At the HSE06 level, the MgWRh2(110) surface (P4/mmm) (thickness t = 10.1 Å) shows an E_vac − EF of 4.44 eV.